DFT results

r²SCAN+rVV10 run on monoclinic LaAuSnTe3 (P2_1/m) finished: V_zz(La) = -4.87 ×10²¹ V/m², electric field gradient asymmetry η at the lanthanum nucleus = 0.25, La quadrupolar coupling constant C_Q (absolute value) = 24.3 MHz, La NQR frequency ν_NQR (highest line) = 5.17 MHz, V_zz(Sn) = -6.18 ×10²¹ V/m², electric field gradient asymmetry η at the tin nucleus = 0.33
DFT (r2SCAN) run on trigonal SrCd(SO4)2 (P-3) finished: V_zz(Sr) = -3.32 ×10²¹ V/m², electric field gradient asymmetry η at the strontium nucleus = 0.00, Sr quadrupolar coupling constant C_Q (absolute value) = 24.5 MHz, Sr NQR frequency ν_NQR (highest line) = 4.08 MHz, V_zz(Cd) = -6.19 ×10²¹ V/m², electric field gradient asymmetry η at the cadmium nucleus = 0.00
DFT (r2SCAN) run on rhombohedral MgRhF6 (R-3) finished: V_zz(F) = 17.5 ×10²¹ V/m², electric field gradient asymmetry η at the fluorine nucleus = 0.15
DFT (r2SCAN) run on Sr2Pt6SnSi (C2/m) finished: V_zz(Sr) = 2.02 ×10²¹ V/m², electric field gradient asymmetry η at the strontium nucleus = 0.62, Sr quadrupolar coupling constant C_Q (absolute value) = 14.9 MHz, Sr NQR frequency ν_NQR (highest line) = 2.40 MHz, V_zz(Sn) = -19.1 ×10²¹ V/m², electric field gradient asymmetry η at the tin nucleus = 0.13
DFT (r2SCAN) run on tetragonal MgNb2Ir2 (P4/mbm) finished: V_zz(Mg) = 0.71 ×10²¹ V/m², electric field gradient asymmetry η at the magnesium nucleus = 0.00, Mg quadrupolar coupling constant C_Q (absolute value) = 3.39 MHz, Mg NQR frequency ν_NQR (highest line) = 1.02 MHz, V_zz(Nb) = 10.1 ×10²¹ V/m², electric field gradient asymmetry η at the niobium nucleus = 0.39
r²SCAN+U run on orthorhombic NiScGaO4 (Imma) finished: V_zz(Ni) = 0.65 ×10²¹ V/m², electric field gradient asymmetry η at the nickel nucleus = 0.14, Ni quadrupolar coupling constant C_Q (absolute value) = 2.56 MHz, Ni NQR frequency ν_NQR (highest line) = 1.28 MHz, V_zz(Sc) = -1.06 ×10²¹ V/m², electric field gradient asymmetry η at the scandium nucleus = 0.88
DFT (r2SCAN) run on orthorhombic AgCO2N3 (Pbcm) finished: V_zz(Ag) = -17.0 ×10²¹ V/m², electric field gradient asymmetry η at the silver nucleus = 0.61, V_zz(C) = -2.62 ×10²¹ V/m², electric field gradient asymmetry η at the carbon nucleus = 0.07
DFT (r2SCAN) run on tetragonal Co4RuGa5 (P4/mmm) finished: V_zz(Ru) = -3.83 ×10²¹ V/m², electric field gradient asymmetry η at the ruthenium nucleus = 0.82, Ru quadrupolar coupling constant C_Q (absolute value) = 42.6 MHz, Ru NQR frequency ν_NQR (highest line) = 11.6 MHz
r²SCAN+rVV10 run on Sc(NH3)(NH2)F2 (P21/c) finished: V_zz(Sc) = 1.16 ×10²¹ V/m², electric field gradient asymmetry η at the scandium nucleus = 0.95, Sc quadrupolar coupling constant C_Q (absolute value) = 6.16 MHz, Sc NQR frequency ν_NQR (highest line) = 1.19 MHz
DFT (r2SCAN) run on tetragonal Nb6PdPt (I4/mmm) finished: V_zz(Pd) = -7.16 ×10²¹ V/m², electric field gradient asymmetry η at the palladium nucleus = 0.00, Pd quadrupolar coupling constant C_Q (absolute value) = 114 MHz, Pd NQR frequency ν_NQR (highest line) = 34.3 MHz
r²SCAN+rVV10 run on Ba4AuI2Cl (P2/m) finished: V_zz(Cl) = -1.42 ×10²¹ V/m², electric field gradient asymmetry η at the chlorine nucleus = 0.33, Cl quadrupolar coupling constant C_Q (absolute value) = 2.81 MHz, Cl NQR frequency ν_NQR (highest line) = 1.43 MHz
DFT (r2SCAN) run on tetragonal ordered Mg0.5Zn0.5Mn2S4 (I-4m2) finished: V_zz(Mg) = 0.52 ×10²¹ V/m², electric field gradient asymmetry η at the magnesium nucleus = 0.00, Mg quadrupolar coupling constant C_Q (absolute value) = 2.49 MHz, Mg NQR frequency ν_NQR (highest line) = 0.747 MHz, V_zz(Zn) = 1.21 ×10²¹ V/m², electric field gradient asymmetry η at the zinc nucleus = 0.00
DFT (r2SCAN) run on orthorhombic ScAlGe (Pnma) finished: V_zz(Sc) = -1.43 ×10²¹ V/m², electric field gradient asymmetry η at the scandium nucleus = 0.39, Sc quadrupolar coupling constant C_Q (absolute value) = 7.58 MHz, Sc NQR frequency ν_NQR (highest line) = 1.60 MHz, V_zz(Al) = 1.19 ×10²¹ V/m², electric field gradient asymmetry η at the aluminum nucleus = 0.55
DFT (r2SCAN) run on rhombohedral Na4InRh3O8 (R-3m) finished: V_zz(In) = 7.14 ×10²¹ V/m², electric field gradient asymmetry η at the indium nucleus = 0.00, In quadrupolar coupling constant C_Q (absolute value) = 133 MHz, In NQR frequency ν_NQR (highest line) = 22.2 MHz, V_zz(Rh) = 2.79 ×10²¹ V/m², electric field gradient asymmetry η at the rhodium nucleus = 0.72
DFT (r2SCAN) run on tetragonal MgFeGe (P4/nmm) finished: V_zz(Mg) = -1.04 ×10²¹ V/m², electric field gradient asymmetry η at the magnesium nucleus = 0.00, Mg quadrupolar coupling constant C_Q (absolute value) = 4.99 MHz, Mg NQR frequency ν_NQR (highest line) = 1.50 MHz, V_zz(Fe) = 0.60 ×10²¹ V/m², electric field gradient asymmetry η at the iron nucleus = 0.00
DFT (r2SCAN) run on tetragonal HfFeGe (I4/mmm) finished: V_zz(Hf) = -6.28 ×10²¹ V/m², electric field gradient asymmetry η at the hafnium nucleus = 0.00, Hf quadrupolar coupling constant C_Q (absolute value) = 512 MHz, Hf NQR frequency ν_NQR (highest line) = 110 MHz, V_zz(Fe) = -1.86 ×10²¹ V/m², electric field gradient asymmetry η at the iron nucleus = 0.26